DFT results

We ran rev-vdW-DF2 on the reaction cyclo[CH(O)CHCHCHCH]* → (Cp)* + O* on Rh(111) precovered with 9.9 O per nm² (slab area 1.01 × 10⁻¹⁴ cm² per cell) (remark: this method missed its lab check on clean surfaces' barriers; the layer rearranges into a higher form than its reference, and a lower one may exist; the search may have missed a lower arrangement of the layer) and found that its reverse activation barrier from the separately adsorbed products is 1.67 eV.
We ran HSE on a complex of a substitutional zinc impurity and a carbon interstitial defect in diamond cubic silicon (N↑ − N↓ equivalent to 1 μB at q = +1 and 0 μB at q = 0) (remark: it has rearranged away from the named sites; the same atoms are lower as another defect) and found that its (+1/0) thermodynamic transition level above the valence band edge is 0.34 eV and its donor ionization energy (+1/0) is 0.80 eV.
When a complex of a selenium dopant on a sulfur site and a hydrogen interstitial defect in 2H-molybdenum disulphide [P63/mmc] (2H polytype, at the measured lattice, charge +1, C3v symmetry, local vibrational mode: the highest of 2, mainly a stretch of S-H) is calculated with r²SCAN, the H→D isotope shift of the defect's harmonic vibrational frequency is -692.6 cm^-1, the harmonic frequency ratio r = ω(H)/ω(D) for deuterium substitution of the defect's hydrogen is 1.392 and the Δω_harm (³²S → ³⁴S, one S at 1.36 Å from the defect H atom) is -2.2 cm^-1.
We ran finite-field PBEsol on those unreacted O-H bonds that were held in place (4 per cell) around the step O-H* + SiMe3(NC4H8) → O-SiMe2(NC4H8)* + CH4 on low-cristobalite SiO2(101) (single-silanol coverage: 4.9 nm⁻²) (computational cell 1.6 nm² in area) (remark: not checked against measurements; each bond is taken as a local mode) and found that its ΣI_IR of their stretches (before the step, E ∥ surface normal) is 24 km/mol.
We ran rev-vdW-DF2//r²SCAN+rVV10 on the ligand transfer F* + TiCl4 → Cl* + TiFCl3, which hands Cl to a top Sc atom (originally bonded to 5 F) on fivefold site of ScF3(100) (periodic surface cell, 1.62 nm² in area) (remark: r2SCAN+rVV10 missed its lab check on barriers; a higher saddle may lie on the way; a lower path may exist; a more strongly bound state lies off this path) and found that its effective barrier including desorption, defined as the largest rise from any state to a later state is 1.16 eV.
When the reaction O(surface) + 1/2 S2(g) → S(surface) + 1/2 O2(g) on initially bare tetragonal SrTiO3(001), SrO-ended, after replacing 5.0 O per nm² by S (periodic surface cell, 1.21 nm² in area) is calculated with HSE06//r²SCAN+rVV10 (remark: not checked against measurements), the integral reaction energy at this coverage, averaged from zero coverage is 0.85 eV.
When a freestanding (10-10)-oriented film of wurtzite ZnO (P63mc, 6 cation layers thick) (2×1 cell, bare, 2 N on O sites and 1 O vacancy per 34 Å² cell, dopants in the second cation layer) is calculated with one-shot HSE06 on r²SCAN+rVV10 orbitals and geometries (remark: not checked against measurements), the nitrogen incorporation energy with uptake of NH3 and release of H2O is 2.587 eV per N.
We ran r²SCAN on Be on B's site next to C on B's site in h-BN [P63/mmc] (at the measured lattice, charge 0, atom: C with 3 N at 1.33 to 1.39 Å, part of the defect) and found that its QTAIM atomic charge of C in the ground state is 1.66 e.
When the reaction Cu(cyclo[CCHCHCHCH])* → Cu* + cyclo[CCHCHCHCH]* on Al/Cu-terminated θ-CuAl2(101) is calculated with r²SCAN+rVV10//rev-vdW-DF2 (remark: the same calculation in rev-vdW-DF2 missed its lab check), the activation energy (E_a) relative to the adsorbed reactant state is 0.68 eV.
When a complex of a hafnium dopant on an aluminum site and a silicon dopant on an aluminum site in sapphire (aluminum oxide) (net charge -2 e) is calculated with r²SCAN (remark: such values missed their lab check), the average change in oxygen 1s binding energy from its perfect-crystal value for 3 atoms 2.0 Å from the defect center (initial-state approximation) is -1.41 eV, the average change in oxygen 1s binding energy from its perfect-crystal value for 3 atoms 2.5 Å from the defect center (initial-state approximation) is -0.77 eV, the average change in oxygen 1s binding energy from its perfect-crystal value for 3 atoms 3.3 Å from the defect center (initial-state approximation) is -1.00 eV, the initial-state shift in O 1s core-electron binding energy (ΔCEBE) from its perfect-crystal value, for a single atom 4.2 Å from the defect center is -0.35 eV and the average change in oxygen 1s binding energy from its perfect-crystal value for 3 atoms 6.1 Å from the defect center (initial-state approximation) is -1.32 eV.
When a palladium dopant on a gallium site in wurtzite gallium nitride [P63mc] (charge 0, spin 3/2, about C3v symmetry, nucleus: N with 4 Ga at 1.94 to 1.95 Å, 4.92 Å from the atom with the most spin, mean of 3 alike) is calculated with HSE, the ¹⁴N A-tensor eigenvalue of smallest magnitude is 0.64 MHz, the intermediate-magnitude principal value of the ¹⁴N hyperfine tensor is 0.64 MHz, the principal ¹⁴N hyperfine coupling constant of largest magnitude is 1.46 MHz and the core contribution to A_iso(¹⁴N) is -0.22 MHz.
We ran rev-vdW-DF2 on the reaction Hf(CH3O)(MeCp)2(NH2)* → Hf(MeCp)2(NH2)* + CH3O* on Hf/N-terminated HfN(100) (remark: this method puts whole depositions too far uphill) and found that its ΔE_r (each adsorbed species calculated separately) is 0.40 eV.
We ran r²SCAN molecular dynamics on one impact of a neutral 35 eV Ar atom on (100) face of Si0.5Ge0.5 with a dimer reconstruction of 2×1 periodicity and one chemisorbed chlorine per dimer atom (vertical incidence, aimed 0.1 Å from the highest Si, line passing 0.64 Å from an Cl at z = +1.9 Å and 0.10 Å from an Si at z = 0 (z up from the top), slab 0 K) (remark: one trajectory, not a mean) and found that its smallest projectile–Cl internuclear distance during the collision is 1.55 Å, its smallest projectile–Ge internuclear distance during the collision is 2.33 Å, its smallest projectile–Si internuclear distance during the collision is 2.82 Å, its maximum recoil energy E_r,max of Si slab atoms is 3.03 eV, its maximum recoil energy E_r,max of Ge slab atoms is 4.97 eV and its maximum recoil energy E_r,max of Cl slab atoms is 21.76 eV.
When the Cl adatom on the S side of free-standing monolayer Janus 2H-MoSSe is calculated with HSE (remark: such sites, shapes and spins missed their lab check), the total magnetic moment (spin only) in charge state +1 is 0.0 μB, the d_min(Cl–S) in charge state +1 is 2.01 Å, the height of the Cl atom above the outermost atomic plane (q = +1) is 1.90 Å, the q_Bader(Cl), charge state +1 is -0.15 e, the total magnetic moment (spin only) in charge state 0 is 1 μB and the d_min(Cl–S) in charge state 0 is 2.43 Å.
We ran dielectric-dependent range-separated hybrid r²SCAN on isolated Co adatom on an unsupported 1T-HfS2 monolayer (remark: such values missed their lab check) and found that its (+2/+1) thermodynamic transition level above the valence band edge is 0.48 eV, its (+2/+1) thermodynamic transition level below the conduction band edge is 2.57 eV and its (+2/+1) transition level referenced to vacuum is -7.01 eV.
We ran r²SCAN on r²SCAN+rVV10 geometries on a free-standing ZrO2 slab (parent phase: tetragonal P42/nmc, orientation: (101), cation layers: 6) (1 La on Zr sites and 1 F on O sites per 45 Å² cell, second cation layer from the surface, unterminated, Miller indices referred to a 3.6 × 3.6 × 5.2 Å cell) (remark: the same calculation in r2SCAN+rVV10 missed its lab check) and found that its segregation energy E_seg relative to the centre of the film (negative if favourable) is -0.330 eV per La.
We ran r²SCAN+rVV10 on Si2Cl6 on the bare GaAs(110) surface (non-dissociative adsorption, θ = 0.74 nm⁻²) (remark: this method missed its lab check; at best metastable, as a reacted form is lower in r2SCAN+rVV10) and found that its adsorption energy E_ads (negative = exothermic) is -0.61 eV.
We ran r²SCAN+rVV10 on a short-circuited TiN(111)/Hf0.5Zr0.5O2(001)/TiN(111) capacitor with a polar Pca2_1 film and N-terminated electrodes (8 cation planes thick, ordered alloy, rock-salt TiN strained to fit the film, abrupt single-domain model, polarization counted from cubic fluorite, with 1/2 O added for each outermost cation at its top interface, polarized away from the top interface, planes counted from the interface that the polarization points away from) (remark: not checked against measurements; an electrode reconstructed) and found that its LDOS at E_F (cation plane 7) is 0.00042 per eV per cation and its LDOS at E_F (cation plane 8) is 0.0045 per eV per cation.
When the gas-phase oxidative-addition pathway from Ru(C6H6) + HBr to RuH(C6H6)Br is calculated with r²SCAN-D4//ωB97X-D3(BJ) (ωB97X-V for some structures) (remark: the same calculation in ωB97M-V missed its lab check on activation energies; spin-contaminated), the enthalpy of the singlet transition state relative to the separated reactants at 298 K is -29.0 kJ mol⁻¹.
We ran r²SCAN-D4/SMD//B3LYP-D4 on the aqueous cleavage of the Si-Si bond of Si(OH)3-SiH2PH2 (a cluster model of phosphorus-doped silicon) by water (associative pathway in pure water, 3 extra explicit H2O) (remark: this method missed its lab check) and found that its ΔG‡ at 25 °C (maximum rise in G from the reactants or any prior minimum) is 87.4 kJ mol⁻¹ and its log10 of the per-bond transition state theory rate in s⁻¹ at 25 °C in pure H2O is -2.5.
We ran PBEsol ΔSCF on r²SCAN+rVV10 geometries on a surface Ni atom (bonded to 9 Ni, and to Cl of the adsorbate; level with the adsorbate-free surface's top heavy atom; one of 3 alike) beside the adsorbed product of the step MoO2Cl2 → MoO2Cl* + Cl* on bare Ni(111) (coverage 1.20 per nm²) (remark: its lab check passed, but had no case like this; the product may have lower forms; about the mean of a spin-split line) and found that its ΔE_B(Ni 2p3/2) relative to the substrate line is -0.24 eV.
We ran r²SCAN on a complex of an oxygen interstitial defect and the aluminum vacancy in niobium trialuminide [I4/mmm] (Al vacancy on the 4d site, D0_22 structure) and found that its point-defect relaxation volume from a 256-site supercell calculation is 3.6 Å3, its nearest defect atom–Al distance is 1.88 Å, its d(O–vac) is 2.05 Å and its QTAIM charge of the O defect atom is -1.87 e.
We ran r²SCAN+rVV10 on In at the coherent Cu(111)–2 ML h-BN interface (one solute atom per 0.66 nm², with BN strained 0.7% and 0.7% to fit a 1:1 surface-cell match at 0° rotation) (remark: not checked against measurements; an idealized interface, with no sites tried inside the BN) and found that its ΔE_seg for the most stable segregation site, bulk Cu substitutional reference (negative = attractive) is -0.89 eV.
When an N atom (bonded to 2 C and Hf, and to Pd of the surface; one of 3 alike) of intact adsorbed HfCp(NMe2)3 on bare Pd(111) (coverage 0.95 per nm²) is calculated with PBEsol ΔSCF on r²SCAN+rVV10 geometries (remark: not checked against measurements), the core-level N 1s binding-energy shift (relative to N bonded to 2 C and Hf in gaseous HfCp(NMe2)3, a mean over 3 such atoms, after adding the adsorbate-free surface's work function) is 0.96 eV.
We ran r²SCAN+rVV10 on a shorted capacitor of wurtzite Al0.67Sc0.33N (0001) between Mo(110) electrodes (8 cation planes thick, ordered alloy with zigzag chains of the rarer cation, bcc Mo strained to fit the film, single domain, with Ga in place of all the outermost cations at its top interface, polarized away from the top interface) (remark: not checked against measurements; an interface reacted) and found that its out-of-plane electric field in the film (negative when opposite to the polarization) is 4.8 MV/cm.
We ran r²SCAN-D4//ωB97X-D3(BJ) on gas-phase ligand exchange between Ni(CH2CHCH2)2 and SiH3N(CH3)2 to give Ni(CH2CHCH2)(N(CH3)2) and SiH3CH2CHCH2 (remark: not checked against measurements) and found that its TS enthalpy at 298 K relative to separated reactants (singlet pathway, step 1 of 2) is 115.7 kJ mol⁻¹.
When the gas-phase dissociation ScPhCl2 → ScCl2 + Ph is calculated with PBE0-D3(BJ)//ωB97X-D3(BJ) (remark: not checked against measurements), the BDE at 0 K is 3.45 eV.
When a complex of a gallium dopant on a silicon site and a sulfur dopant on a carbon site in 4H-silicon carbide (4H polytype, charge 0, spin 1/2, on the hexagonal site of C and the hexagonal site of Si, about C1 symmetry, nucleus: C with 4 Si at 1.84 to 1.89 Å, 1.84 Å from the atom with the most spin) is calculated with HSE (remark: may not be the lowest state of this charge; the cell is far too small for this state; sensitive to the k-mesh; rough, as it's sensitive to the k-mesh), the principal ¹³C hyperfine coupling constant of smallest magnitude is 40.1 MHz, the middle principal component of the carbon-13 HFC tensor (ordered by magnitude) is 41.8 MHz, the ¹³C hyperfine tensor eigenvalue with the largest absolute value is 42.3 MHz and the part of the ¹³C hyperfine constant a_iso due to core-electron spin polarization is 2.37 MHz.
We ran PBE0-D3(BJ)/SMD//B3LYP-D4 with no outer waters and a literature proton hydration energy on H⁺ release from aqueous [Cd(C6H5O2)(H2O)4]⁺ with elimination of H2O to form dissolved [Cd(C6H4O2)(H2O)3] (ligand, in any protonation state: catecholate) (remark: the same calculation in ωB97M-V/SMD missed its lab check; the method's mean absolute error on like measurements is 4.1 log units) and found that its −log K_a at 25 °C is 9.0.
We ran r²SCAN on the iridium monosilicide (100) surface [Pnma] (MnP-type structure (b < a < c), 16.6 Å slab relaxed in a 1×1 cell, cleaved between atomic planes 0.76 Å apart, Si-terminated on both sides, outermost Si atom) and found that its outward relaxation relative to the bulk-terminated position is -0.22 Å, its in-plane displacement from the bulk position is 0.07 Å, its net Bader charge is 1.14 e and its shortest Si-Ir interatomic distance is 2.354 Å.
When the oxygen self-interstitial in cubic yttria [Ia-3] (total magnetic moment 0 μB for q = 0 and 1 μB for q = -1, metastable configuration at q = 0) is calculated with r²SCAN (remark: one charge is never the lowest (negative U); from an extrapolated curve; such values missed their lab check), the E_rel (q = 0, from the q = -1 geometry) is 1.79 eV and the E_rel (q = -1, from the q = 0 geometry) is 4.24 eV.
When a chlorine dopant on an arsenic site in ordered AlSb0.125As0.875 [F-43m] (ordered alloy, 24g site, 4 Al nearest neighbours at a mean 2.47 Å, elemental reservoirs) is calculated with r²SCAN with HSE06 band edges (remark: not checked against measurements), the energy of defect formation with the Fermi level at the gap centre is 0.81 eV and the equilibrium charge state for a mid-gap Fermi level is 2 e.